First-principles data

When PbFe2ZrO6 (R3) is calculated with PET-OMat-S (machine-learned potential), the volume is 12.5 Å^3/atom.